First-principles data

crystal; system; theory; remark; isotropic average of the static dielectric tensor; static dielectric constant along a; b-axis static dielectric constant; c-axis static dielectric constant
anatase TiO2 with 4 Ga for Ti and 2 O vacancies in 8 formula units; lowest arrangement found, stress-free, space group P1, the ideal anatase cell's axes a ≤ b, single domain at 0 K and fixed strain; LDA; "the same calculation in r2SCAN+rVV10 missed its lab check; the anatase cell is probably only metastable; the anatase cell is partly reconstructed"; 17.9; 13.0; 21.8; 18.9